Calculated properties

GST-225 in Cm, #8 by DFT (r2SCAN) -> shortest Te nearest-neighbour distance 2.715 angstrom, maximum distance from Te to its first-shell neighbors 3.379 angstrom